1. anatase TiO2 with 4 Ga for Ti and 4 Sb for Ti in 8 formula units, lowest arrangement found, stress-free, space group P2/c, the ideal anatase cell's axes a ≤ b: PBEsol on r2SCAN+rVV10 geometries (remark: this method missed its lab check) optical permittivity along a 4.11, optical permittivity along b 4.11, optical permittivity along c 4.16